First-principles data

| formula | case | method | remark | closest-approach distance at 30 eV [Å] | closest-approach distance at 100 eV [Å] | closest-approach distance at 300 eV [Å] | closest-approach distance at 1000 eV [Å] | closest-approach distance at 3000 eV [Å] |
|---|---|---|---|---|---|---|---|---|
| an isolated pair of neutral Cr atoms | lowest electronic state found, head-on collision, by centre-of-mass energy | scalar-relativistic CCSD(T) | not checked against measurements | 1.072 | 0.871 | 0.686 | 0.507 | 0.3417 |